DFT results

SrBi2O6 (P-31m) | DFT-PBE | E_f: -1.36 eV/atom
Cu2SnBr6 (R-3) | vdW-DF3-opt2 | E_f: -0.47 eV/atom
LiAlVO3 (C2) | DFT-r2SCAN | E_f: -2.69 eV/atom
CdSO3 (P21/c) | DFT-r2SCAN | E_f: -1.35 eV/atom
MnCoIrSi (P42/mmc) | DFT-r2SCAN | E_f: -0.53 eV/atom
KRuI3 (P63/mmc) | r2SCAN+rVV10 | E_f: -0.60 eV/atom
EuH2B2O3 (P63cm) | DFT-r2SCAN | E_f: -2.02 eV/atom
BaHfTe3 (P63/mmc) | r2SCAN+rVV10 | E_f: -1.36 eV/atom
LuAsO4 (P2/c) | DFT-HSE06 | E_f: -2.26 eV/atom
Lu3ScO6 (R-3) | DFT-PBEsol | E_f: -3.62 eV/atom
MgZn2Be2Se5 (C2) | r2SCANh | E_f: -1.03 eV/atom
AgCuSiS3 (P21) | r2SCANh | E_f: -0.54 eV/atom
RaFeO3 (C2/c) | r2SCAN+U | E_f: -2.08 eV/atom
KLaVO4 (P21/m) | r2SCAN+rVV10 | E_f: -2.85 eV/atom
CsClO4 (P-43m) | DFT-HSE06 | E_f: -0.61 eV/atom; vs measured: CsClO4 (Pnma): formation enthalpy = -434.7 kJ/mol (298 K)
orthorhombic GeS (Pnma) | r2SCAN+D4 | E_f: -0.28 eV/atom; vs measured: formation enthalpy = -69 kJ/mol (orthorhombic)
BiZnO2Cl (P4mm) | r2SCAN+rVV10 | E_f: -1.52 eV/atom
TaW3B2 (Fmm2) | DFT-r2SCAN | E_f: -0.37 eV/atom
Mn5AuSn2 (P4/mmm) | DFT-r2SCAN | E_f: -0.10 eV/atom
ReRhSi (Pnma) | DFT-r2SCAN | E_f: -0.38 eV/atom
TlGaAlF7 (C2/m) | r2SCAN+rVV10 | E_f: -3.14 eV/atom
PbPtO2 (Imma) | DFT-HSE06 | E_f: -0.78 eV/atom
TlBiCdTe3 (P63mc) | r2SCAN+rVV10 | E_f: -0.37 eV/atom
W2Re3Co3B4 (Pm) | DFT-r2SCAN | E_f: -0.21 eV/atom